K2AuLiS2 (potassium gold lithium sulfide) (space group C2/m) was studied in r²SCAN, where its formation energy per atom equals -1.1 eV per atom. Na2TiCrS4 (sodium titanium chromium sulfide) (space group P2/m) was studied in HSE, where its formation energy per atom equals -1.4 eV per atom. Within DFT-LDA, ordered Na0.5Li1.5Se (space group P-4m2) is found to have a formation energy per atom of -1.2 eV per atom. Within rev-vdW-DF2, intermetallic TaAl (space group P21/m) is found to have a formation energy per atom of -0.2 eV per atom. As measured, TaAl (phase not stated) has a formation enthalpy of -19.2 kcal/mol (298 K). cubic antiperovskite Na3OI was studied in WC, where its formation energy per atom equals -1.3 eV per atom. Zr4NiGa (space group I422) was studied in r2SCAN+rVV10, where its formation energy per atom equals -0.4 eV per atom. intermetallic NbMo3 (space group Fm-3m) was studied in r2SCAN+SOC, where its formation energy per atom equals -0.1 eV per atom. Zn3Hg3Se5Te (space group P3m1) was studied in AM05 (remark: doubtful: it includes the strain energy of another functional's geometry), where its formation energy per atom equals -0.4 eV per atom. PdCaGeSi2 (space group I4mm) was studied in PET-OMat-S (machine-learned potential), where its formation energy per atom equals -0.5 eV per atom. Within PET-OMat-S (machine-learned potential), ScMnGe (scandium manganese germanide) (space group P-62m) is found to have a formation energy per atom of -0.6 eV per atom. LaYPtGe (lanthanum yttrium platinum germanide) (space group Amm2) was studied in r²SCAN, where its formation energy per atom equals -1.1 eV per atom. Within WC, ZrHf2B6 (zirconium hafnium boride) (space group P6/mmm) is found to have a formation energy per atom of -1.1 eV per atom. SrCdF4 (strontium cadmium fluoride) (space group Cmc21) was studied in SevenNet-l3i5 (machine-learned potential), where its formation energy per atom equals -3.0 eV per atom. AlGa2InSbAs3 (space group Amm2) was studied in GGA-PBEsol, where its formation energy per atom equals -0.2 eV per atom. BaSiTe3 (space group P-1) was studied in r2SCAN+D4, where its formation energy per atom equals -0.9 eV per atom. intermetallic ScTiIr (space group P-62m) was studied in r²SCAN, where its formation energy per atom equals -0.8 eV per atom. Mg2HgO3 (space group P4/nmm) was studied in GGA-PBEsol, where its formation energy per atom equals -1.9 eV per atom. Within r2SCAN+D3(BJ), W3VSe7Te (space group P3m1) is found to have a formation energy per atom of -0.6 eV per atom. Within GGA-PBEsol, AgAlO2 (silver aluminum oxide) (space group Pna21) is found to have a formation energy per atom of -1.9 eV per atom. YTiB4 (yttrium titanium boride) (space group P6/mmm) was studied in DFT-LDA, where its formation energy per atom equals -0.9 eV per atom. In3Au3AlAs7 (space group R3m) was studied in r²SCAN, where its formation energy per atom equals -0.1 eV per atom. CdPb3SSe3 (space group Cm) was studied in PET-MAD-S 1.6 (machine-learned potential), where its formation energy per atom equals -0.7 eV per atom. Within r2SCAN+D3(BJ), SrO (strontium oxide) (space group P63/mmc) (initialized in the wurtzite phase) is found to have a formation energy per atom of -2.9 eV per atom. Measurements on SrO (rock salt, Fm-3m) find a formation enthalpy of -141 kcal/mol. Within vdW-DF-C09, intermetallic Zr2Ir3Cd2 (space group R-3m) (remark: doubtful: it includes the strain energy of another functional's geometry) is found to have a formation energy per atom of -0.5 eV per atom. Within MACE-MPA-0+D3(BJ) (machine-learned potential), Mg2C3 (magnesium carbide) (space group Pnnm) is found to have a formation energy per atom of 0.2 eV per atom. In experiments on it, the formation enthalpy is 79.5 kJ/mol (298 K). intermetallic V2Ni3Pd (space group Pmm2) was studied in OFR2, where its formation energy per atom equals -0.2 eV per atom. Within DFT-LDA, Cd2ZnSeTe2 (space group I-4m2) is found to have a formation energy per atom of -0.4 eV per atom. K2Pt3Se4 (space group Fmmm) was studied in r²SCAN, where its formation energy per atom equals -0.8 eV per atom. Within HSE, AgIrS2 (silver iridium sulfide) (space group P-3m1) is found to have a formation energy per atom of -0.3 eV per atom. Within r2SCAN+D4+SOC, Fr2ZnF4 (space group I4/mmm) is found to have a formation energy per atom of -2.8 eV per atom. Mg3CdTeSSe2 (space group Amm2) was studied in GGA-PBEsol, where its formation energy per atom equals -1.0 eV per atom. Within r²SCAN, intermetallic Ca2Rh2Zn (space group Immm) is found to have a formation energy per atom of -0.5 eV per atom.